First-principles data

Task: estimate the hybrid DFT (HSE06) result for a defect pair of a Ga monovacancy and an interstitial H atom in gallium nitride (GaN) (charge -1, spin 1/2, about C1 symmetry, nucleus: Ga with 4 N at 1.94 to 1.95 Å, 4.74 Å from the atom with the most spin).
Answer: quadrupole coupling eQVzz/h of ⁶⁹Ga 2.31 MHz, field-gradient asymmetry η 0.80, net spin on the atom (in its Voronoi cell) 0.003 electrons, net p spin on the atom (in its PAW sphere) 0.002 electrons and net d spin on the atom (in its PAW sphere) 0.001 electrons

Q: What does r²SCAN on HSE06 geometries give for N on O's site next to a vacancy of O in β-Ga2O3 (C2/m) (charge +2, spin 1/2, on the O site with 4 Ga at a mean 2.01 Å and the O site with 3 Ga at a mean 1.87 Å, about C1 symmetry, nucleus: Ga with 6 O at 1.92 to 2.09 Å, 3.43 Å from the atom with the most spin)?
A: The quadrupole coupling eQVzz/h of ⁶⁹Ga is 11.9 MHz and the net spin on the atom (in its Voronoi cell) is -0.001 electrons.